{"formula": "*CH₃C(C)CC(CH)CH₂ + *O → *CH₂C(C)CC(CH)CH₂ + *OH on Ru(101̄5)", "xc": "harmonic transition-state theory on r2SCAN+rVV10//rev-vdW-DF2", "remark": "the same calculation in rev-vdW-DF2 missed its lab check on barriers", "log10 of the forward rate constant in s⁻¹ at 200 °C, per site at unit coverages": 2.2, "log10 of the forward rate constant in s⁻¹ at 300 °C, per site at unit coverages": 3.9, "log10 of the forward rate constant in s⁻¹ at 400 °C, per site at unit coverages": 5.2, "lg(k_rev/s⁻¹) at 300 °C, site-normalised, unit coverages": 4.0}